Calculated properties

GeF3 (Fm-3m, #225), conduction-band electrons | HSE06 + SOC | Seebeck coefficient at 900 K (doping 1e+18 per cm³) -671 μV/K | Seebeck coefficient at 900 K (doping 1e+19 per cm³) -473 μV/K | Seebeck coefficient at 900 K (doping 1e+20 per cm³) -278 μV/K | Seebeck coefficient at 900 K (doping 1e+21 per cm³) -109 μV/K
SrGaSbO5 (C2/c, #15), conduction-band electrons | r2SCAN + SOC | Seebeck coefficient at 900 K (doping 1e+18 per cm³) -502 μV/K | Seebeck coefficient at 900 K (doping 1e+19 per cm³) -306 μV/K | Seebeck coefficient at 900 K (doping 1e+20 per cm³) -132 μV/K
LaGaTiO5 (C2/c), electrons | r2SCAN + SOC | Seebeck coefficient at 900 K (doping 1e+18 per cm³) -825 μV/K | Seebeck coefficient at 900 K (doping 1e+19 per cm³) -627 μV/K | Seebeck coefficient at 900 K (doping 1e+20 per cm³) -430 μV/K | Seebeck coefficient at 900 K (doping 1e+21 per cm³) -239 μV/K
scheelite-type barium tungstate (I41/a, #88), free holes | r2SCAN + SOC (remark: The holes are so heavy that they may hop rather than move in bands, which the calculation assumes) | Seebeck coefficient at 900 K (doping 1e+18 per cm³) 870 μV/K | Seebeck coefficient at 900 K (doping 1e+19 per cm³) 672 μV/K | Seebeck coefficient at 900 K (doping 1e+20 per cm³) 473 μV/K | Seebeck coefficient at 900 K (doping 1e+21 per cm³) 276 μV/K